Simulation summary

## clean Pt(111), surface Pt atom (bonded to 9 Pt, and to Cl of the adsorbate; level with the adsorbate-free surface's top heavy atom; one of 3 alike) beside reacted HCl (split into Cl (on Pt) and H (on Pt)), coverage 0.94 × 10¹⁴ cm⁻²
r²SCAN on r²SCAN+rVV10 geometries results
remark: other products may be lower
ground-state Bader charge of Pt: 0.05 e
Bader atomic charge q(Pt) in the core-hole final state, hole charge counted: 0.09 e